First-principles data

r2SCAN predicts that a Ga atom (bonded to 4 O and 1 H; to 5 O without the defect; 1.77 Å from the defect) at an O vacancy holding one H (charge +1; as H on metal; the missing O was bonded to 3 Ga; nearest metals Ga at 1.8 Å, Ga at 1.9 Å, Ga at 2.4 Å, Ga at 3.3 Å and Ga at 3.6 Å) in Ga2O3 in the amorphous phase (remark: not checked against measurements; a learned potential made the glass; without the cell's charged background, about 0.2 eV higher per unit of positive charge; with the core hole its sign may differ) has an initial-state Ga 1s binding energy relative to the average for gallium in the defect-free film of 0.52 eV and a Ga 1s binding energy shift without final-state effects, relative to the same atom in the absence of the defect of 0.61 eV.
r2SCAN gives a Ga atom (bonded to 4 O; 3.90 Å from the defect) at an O vacancy (charge +2; the missing O was bonded to 3 In and 1 Zn; nearest metals In at 2.1 Å, In at 2.4 Å, Zn at 2.5 Å, In at 2.8 Å and Zn at 3.1 Å) in amorphous phase of In-Ga-Zn-O with 2:1:1 cation stoichiometry (remark: not checked against measurements; a learned potential made the glass; includes a lasting rearrangement of the glass; without the cell's charged background, about 0.2 eV higher per unit of positive charge; with the core hole its sign may differ) an initial-state Ga 1s binding energy relative to the average for gallium in the defect-free film of -0.06 eV and a Ga 1s binding energy shift without final-state effects, relative to the same atom in the absence of the defect of 0.18 eV.
r2SCAN gives a Ga atom (bonded to 4 O; to 5 O without the defect; 3.79 Å from the defect) at an O vacancy (charge +2; the missing O was bonded to 1 Ga and 2 Zn; nearest metals Ga at 1.8 Å, Zn at 2.6 Å, Zn at 3.0 Å, Zn at 3.3 Å and Zn at 3.5 Å) in amorphous phase of In-Ga-Zn-O with 1:3:6 cation stoichiometry (remark: not checked against measurements; a learned potential made the glass; includes a lasting rearrangement of the glass; without the cell's charged background, about 0.2 eV higher per unit of positive charge; with the core hole its sign may differ) an initial-state Ga 1s binding energy relative to the average for gallium in the defect-free film of 0.31 eV and a Ga 1s binding energy shift without final-state effects, relative to the same atom in the absence of the defect of 0.31 eV.
r2SCAN predicts that a Ga atom (bonded to 4 O; 3.98 Å from the defect) at interstitial H (charge +1; as a hydroxyl; nearest metals Ga at 2.4 Å, In at 2.5 Å, Zn at 2.8 Å, Ga at 2.9 Å and In at 3.4 Å) in amorphous In-Ga-Zn oxide (In:Ga:Zn = 2:2:1) (remark: not checked against measurements; a learned potential made the glass; without the cell's charged background, about 0.2 eV higher per unit of positive charge; with the core hole its sign may differ) has an initial-state Ga 1s binding energy relative to the average for gallium in the defect-free film of 0.46 eV and a Ga 1s binding energy shift without final-state effects, relative to the same atom in the absence of the defect of 0.03 eV.
r2SCAN gives a Ga atom (bonded to 4 O; 3.35 Å from the defect) at an O vacancy (charge 0; the missing O was bonded to 3 Ga; nearest metals Ga at 1.4 Å, Ga at 1.6 Å, Ga at 2.3 Å, Ga at 3.4 Å and Zn at 3.4 Å) in non-crystalline Ga-Zn oxide of metal composition Ga:Zn = 2:1 (remark: not checked against measurements; a learned potential made the glass; with the core hole its sign may differ) an initial-state Ga 1s binding energy relative to the average for gallium in the defect-free film of 0.12 eV and a Ga 1s binding energy shift without final-state effects, relative to the same atom in the absence of the defect of -0.04 eV.
r2SCAN predicts that a Ga atom (bonded to 4 O; to 5 O without the defect; 2.22 Å from the defect) at an O vacancy (charge 0; the missing O was bonded to 3 In and 1 Ga; nearest metals In at 2.2 Å, Ga at 2.2 Å, In at 2.4 Å, In at 2.8 Å and In at 3.0 Å) in a-InGaZnO4 at a low density of 5.53 g/cm³ (remark: not checked against measurements; a learned potential made the glass; with the core hole its sign may differ) has an initial-state Ga 1s binding energy relative to the average for gallium in the defect-free film of 0.08 eV and a Ga 1s binding energy shift without final-state effects, relative to the same atom in the absence of the defect of 0.44 eV.
r2SCAN predicts that a Ga atom (bonded to 4 O; 3.70 Å from the defect) at an O vacancy holding one H (charge +1; as H on metal; the missing O was bonded to 2 Ga and 1 Zn; nearest metals Ga at 1.8 Å, Ga at 2.1 Å, Ga at 3.2 Å, Zn at 3.4 Å and Zn at 3.4 Å) in amorphous phase of In-Ga-Zn-O with 1:1:2 cation stoichiometry (remark: not checked against measurements; a learned potential made the glass; includes a lasting rearrangement of the glass; without the cell's charged background, about 0.2 eV higher per unit of positive charge; with the core hole its sign may differ) has an initial-state Ga 1s binding energy relative to the average for gallium in the defect-free film of 0.08 eV and a Ga 1s binding energy shift without final-state effects, relative to the same atom in the absence of the defect of 0.23 eV.
r2SCAN predicts that a Ga atom (neighbours O at 1.91, 1.93, 1.93, 1.96 and 1.97 Å; nearest metal Zn at 2.77 Å; 3.17 Å from the defect) at interstitial H (charge +1; as a hydroxyl; nearest metals Zn at 2.5 Å, Zn at 2.5 Å, Zn at 2.7 Å, Zn at 2.9 Å and Zn at 3.2 Å) in non-crystalline Ga-Zn oxide of metal composition Ga:Zn = 1:2 (remark: not checked against measurements; a learned potential made the glass; includes a lasting rearrangement of the glass; without the cell's charged background, about 0.2 eV higher per unit of positive charge; with the core hole its sign may differ) has an initial-state Ga 1s binding energy relative to the average for gallium in the defect-free film of -0.14 eV and a Ga 1s binding energy shift without final-state effects, relative to the same atom in the absence of the defect of -0.28 eV.
r2SCAN gives a Ga atom (bonded to 4 O; 3.84 Å from the defect) at an O vacancy (charge +2; the missing O was bonded to 4 In; nearest metals In at 2.4 Å, In at 2.6 Å, In at 2.6 Å, In at 2.7 Å and Ga at 3.8 Å) in amorphous phase of In-Ga-Zn-O with 3:2:1 cation stoichiometry (remark: not checked against measurements; a learned potential made the glass; without the cell's charged background, about 0.2 eV higher per unit of positive charge; with the core hole its sign may differ) an initial-state Ga 1s binding energy relative to the average for gallium in the defect-free film of -0.15 eV and a Ga 1s binding energy shift without final-state effects, relative to the same atom in the absence of the defect of 0.02 eV.
r2SCAN gives a Ga atom (bonded to 4 O; to 5 O without the defect; 2.27 Å from the defect) at an O vacancy (charge +2; the missing O was bonded to 2 In and 2 Ga; nearest metals Ga at 2.3 Å, In at 2.3 Å, Ga at 2.6 Å, In at 2.6 Å and In at 3.4 Å) in amorphous In-Ga-Zn oxide (In:Ga:Zn = 4:2:3) (remark: not checked against measurements; a learned potential made the glass; without the cell's charged background, about 0.2 eV higher per unit of positive charge; with the core hole its sign may differ) an initial-state Ga 1s binding energy relative to the average for gallium in the defect-free film of 0.29 eV and a Ga 1s binding energy shift without final-state effects, relative to the same atom in the absence of the defect of 0.29 eV.
r2SCAN gives a Ga atom (bonded to 5 O; 3.00 Å from the defect) at interstitial H (charge -1; as a hydroxyl; nearest metals Zn at 2.4 Å, Ga at 2.5 Å, In at 2.7 Å, In at 2.7 Å and In at 2.7 Å) in amorphous phase of In-Ga-Zn-O with 2:1:3 cation stoichiometry (remark: not checked against measurements; a learned potential made the glass; metals trap two of the electrons, and in HSE06 such forms are almost never as stable as charge +1; includes a lasting rearrangement of the glass; without the cell's charged background, about 0.2 eV higher per unit of positive charge; with the core hole its sign may differ) an initial-state Ga 1s binding energy relative to the average for gallium in the defect-free film of -0.04 eV and a Ga 1s binding energy shift without final-state effects, relative to the same atom in the absence of the defect of -0.07 eV.
r2SCAN predicts that a Ga atom (bonded to 4 O and 1 H; to 5 O without the defect; 1.89 Å from the defect) at an O vacancy holding one H (charge -1; as H on metal; the missing O was bonded to 3 Ga; nearest metals Ga at 1.6 Å, In at 1.8 Å, Ga at 2.1 Å, Ga at 3.1 Å and Ga at 3.4 Å) in non-crystalline In-Ga oxide of metal composition In:Ga = 1:5 (remark: not checked against measurements; a learned potential made the glass; metals trap two of the electrons, and in HSE06 such forms are almost never as stable as charge +1; without the cell's charged background, about 0.2 eV higher per unit of positive charge; with the core hole its sign may differ) has an initial-state Ga 1s binding energy relative to the average for gallium in the defect-free film of 0.47 eV and a Ga 1s binding energy shift without final-state effects, relative to the same atom in the absence of the defect of 0.37 eV.
r2SCAN gives a Ga atom (bonded to 4 O; 3.15 Å from the defect) at interstitial H (charge -1; as a hydroxyl; nearest metals In at 2.6 Å, Ga at 2.8 Å, Ga at 2.8 Å, In at 2.9 Å and Ga at 3.0 Å) in non-crystalline In-Ga oxide of metal composition In:Ga = 3:1 (remark: not checked against measurements; a learned potential made the glass; it may ionize in a larger cell; metals trap two of the electrons, and in HSE06 such forms are almost never as stable as charge +1; without the cell's charged background, about 0.2 eV higher per unit of positive charge; with the core hole its sign may differ) an initial-state Ga 1s binding energy relative to the average for gallium in the defect-free film of 0.33 eV and a Ga 1s binding energy shift without final-state effects, relative to the same atom in the absence of the defect of 0.01 eV.
r2SCAN gives a Ga atom (bonded to 4 O; 3.63 Å from the defect) at interstitial H (charge -1; as H on metal; nearest metals Ga at 1.6 Å, Zn at 1.7 Å, Ga at 2.5 Å, Ga at 3.0 Å and In at 3.0 Å) in amorphous phase of In-Ga-Zn-O with 2:3:1 cation stoichiometry (remark: not checked against measurements; a learned potential made the glass; usually not the lowest form at this charge; includes a lasting rearrangement of the glass; without the cell's charged background, about 0.2 eV higher per unit of positive charge; with the core hole its sign may differ) an initial-state Ga 1s binding energy relative to the average for gallium in the defect-free film of -0.35 eV and a Ga 1s binding energy shift without final-state effects, relative to the same atom in the absence of the defect of -0.11 eV.
r2SCAN predicts that a Ga atom (neighbours O at 1.83, 1.83, 1.85 and 1.91 Å; nearest metal In at 3.00 Å; 2.47 Å from the defect) at interstitial H (charge +1; as a hydroxyl; nearest metals Ga at 2.3 Å, Zn at 2.5 Å, Ga at 2.5 Å, Ga at 2.5 Å and Zn at 2.8 Å) in amorphous In-Ga-Zn oxide (In:Ga:Zn = 1:4:1) (remark: not checked against measurements; a learned potential made the glass; without the cell's charged background, about 0.2 eV higher per unit of positive charge; with the core hole its sign may differ) has an initial-state Ga 1s binding energy relative to the average for gallium in the defect-free film of 0.00 eV and a Ga 1s binding energy shift without final-state effects, relative to the same atom in the absence of the defect of 0.39 eV.
r2SCAN gives a Ga atom (bonded to 4 O; 3.06 Å from the defect) at an O vacancy holding one H (charge -1; as H on metal; the missing O was bonded to 4 Zn; nearest metals Zn at 1.7 Å, Zn at 2.1 Å, Zn at 2.2 Å, Zn at 2.7 Å and Ga at 3.1 Å) in non-crystalline Ga-Zn oxide of metal composition Ga:Zn = 1:5 (remark: not checked against measurements; a learned potential made the glass; it may ionize in a larger cell; metals trap two of the electrons, and in HSE06 such forms are almost never as stable as charge +1; without the cell's charged background, about 0.2 eV higher per unit of positive charge; with the core hole its sign may differ) an initial-state Ga 1s binding energy relative to the average for gallium in the defect-free film of -0.38 eV and a Ga 1s binding energy shift without final-state effects, relative to the same atom in the absence of the defect of -0.06 eV.
r2SCAN predicts that a Ga atom (bonded to 4 O; 3.20 Å from the defect) at an O vacancy (charge +2; the missing O was bonded to 1 In and 2 Ga; nearest metals Ga at 2.1 Å, In at 2.4 Å, Ga at 2.5 Å, Ga at 3.2 Å and Ga at 3.4 Å) in amorphous phase of In-Ga-Zn-O with 1:2:1 cation stoichiometry (remark: not checked against measurements; a learned potential made the glass; without the cell's charged background, about 0.2 eV higher per unit of positive charge; with the core hole its sign may differ) has an initial-state Ga 1s binding energy relative to the average for gallium in the defect-free film of -0.18 eV and a Ga 1s binding energy shift without final-state effects, relative to the same atom in the absence of the defect of 0.02 eV.
r2SCAN predicts that a Ga atom (bonded to 6 O; 3.25 Å from the defect) at interstitial H (charge -1; as H on metal; nearest metals In at 1.7 Å, In at 2.1 Å, In at 3.1 Å, Ga at 3.2 Å and Ga at 3.4 Å) in amorphous phase of In-Ga-Zn-O with 4:1:1 cation stoichiometry (remark: not checked against measurements; a learned potential made the glass; usually not the lowest form at this charge; without the cell's charged background, about 0.2 eV higher per unit of positive charge; with the core hole its sign may differ) has an initial-state Ga 1s binding energy relative to the average for gallium in the defect-free film of -0.07 eV and a Ga 1s binding energy shift without final-state effects, relative to the same atom in the absence of the defect of -0.17 eV.
r2SCAN gives a Ga atom (neighbours O at 1.79, 1.84 and 1.85 Å; H at 1.60 Å; nearest metal Ga at 2.98 Å; 1.6 Å from the defect) at an O vacancy holding one H (charge +1; as H on metal; the missing O was bonded to 2 In and 1 Ga; nearest metals Ga at 1.7 Å, In at 2.1 Å, In at 2.8 Å, Ga at 3.1 Å and Ga at 3.2 Å) in non-crystalline In-Ga oxide of metal composition In:Ga = 1:1 (remark: not checked against measurements; a learned potential made the glass; without the cell's charged background, about 0.2 eV higher per unit of positive charge; with the core hole its sign may differ) an initial-state Ga 1s binding energy relative to the average for gallium in the defect-free film of 0.45 eV and a Ga 1s binding energy shift without final-state effects, relative to the same atom in the absence of the defect of 0.43 eV.
r2SCAN predicts that a Ga atom (bonded to 4 O; 3.73 Å from the defect) at interstitial H (charge +1; as a hydroxyl; nearest metals Zn at 2.4 Å, In at 2.4 Å, Zn at 2.5 Å, Zn at 2.7 Å and Zn at 2.7 Å) in amorphous In-Ga-Zn oxide (In:Ga:Zn = 1:3:2) (remark: not checked against measurements; a learned potential made the glass; without the cell's charged background, about 0.2 eV higher per unit of positive charge; with the core hole its sign may differ) has an initial-state Ga 1s binding energy relative to the average for gallium in the defect-free film of 0.45 eV and a Ga 1s binding energy shift without final-state effects, relative to the same atom in the absence of the defect of 0.24 eV.
r2SCAN gives a Ga atom (bonded to 4 O; to 5 O without the defect; 3.23 Å from the defect) at an O vacancy holding two H (charge 0; as two H on metals; the missing O was bonded to 1 In, 1 Ga and 2 Zn; nearest metals Zn at 2.0 Å, Zn at 2.0 Å, Ga at 2.5 Å, In at 2.8 Å and Zn at 3.1 Å) in amorphous phase of In-Ga-Zn-O with 2:1:2 cation stoichiometry (remark: not checked against measurements; a learned potential made the glass; includes a lasting rearrangement of the glass; with the core hole its sign may differ) an initial-state Ga 1s binding energy relative to the average for gallium in the defect-free film of 0.42 eV and a Ga 1s binding energy shift without final-state effects, relative to the same atom in the absence of the defect of 0.17 eV.
r2SCAN gives a Ga atom (bonded to 4 O; 3.26 Å from the defect) at an O vacancy (charge +2; the missing O was bonded to 1 Ga and 2 Zn; nearest metals Ga at 2.3 Å, Zn at 2.9 Å, Ga at 2.9 Å, Zn at 2.9 Å and Ga at 3.3 Å) in non-crystalline Ga-Zn oxide of metal composition Ga:Zn = 5:1 (remark: not checked against measurements; a learned potential made the glass; without the cell's charged background, about 0.2 eV higher per unit of positive charge; with the core hole its sign may differ) an initial-state Ga 1s binding energy relative to the average for gallium in the defect-free film of 0.04 eV and a Ga 1s binding energy shift without final-state effects, relative to the same atom in the absence of the defect of 0.06 eV.
r2SCAN predicts that a Ga atom (bonded to 4 O; 3.86 Å from the defect) at an O vacancy holding one H (charge -1; as H on metal; the missing O was bonded to 3 In and 1 Ga; nearest metals Ga at 1.4 Å, In at 2.0 Å, In at 2.5 Å, In at 3.6 Å and Ga at 3.9 Å) in amorphous In-Ga-Zn oxide (In:Ga:Zn = 3:1:1) (remark: not checked against measurements; a learned potential made the glass; metals trap two of the electrons, and in HSE06 such forms are almost never as stable as charge +1; without the cell's charged background, about 0.2 eV higher per unit of positive charge; with the core hole its sign may differ) has an initial-state Ga 1s binding energy relative to the average for gallium in the defect-free film of -0.28 eV and a Ga 1s binding energy shift without final-state effects, relative to the same atom in the absence of the defect of -0.13 eV.
r2SCAN gives a Ga atom (bonded to 6 O; 3.54 Å from the defect) at interstitial H (charge +1; as a hydroxyl; nearest metals Ga at 2.5 Å, Ga at 2.5 Å, Ga at 2.7 Å, Ga at 3.3 Å and Ga at 3.5 Å) in non-crystalline In-Ga oxide of metal composition In:Ga = 1:2 (remark: not checked against measurements; a learned potential made the glass; without the cell's charged background, about 0.2 eV higher per unit of positive charge; with the core hole its sign may differ) an initial-state Ga 1s binding energy relative to the average for gallium in the defect-free film of -0.27 eV and a Ga 1s binding energy shift without final-state effects, relative to the same atom in the absence of the defect of 0.14 eV.